First-principles data

[DFT-r2SCAN] (100) Al2Au2Y surface (space group I4/mmm, tetragonal), film thickness 10.2 Å: E_surf = 1.41 J m⁻²
[N12] Cu2CoSnSe4 (space group I-42m), V substituting for Sn, 1 in 4: total spin magnetic moment of the cell = 1.06 μB, maximum atom-resolved spin moment = 1.818 μB
[DFT (LDA)] (010) TiRb2F5 surface (space group Immm, orthorhombic), film thickness 6.3 Å: theoretical E_gap = 0.00 eV
[DFT (LDA)] W3ZrHf2N6 (space group P3, trigonal): near-Fermi-level density of states (DOS, window half-width ≈ 0.4 eV) = 0.169 states/eV per atom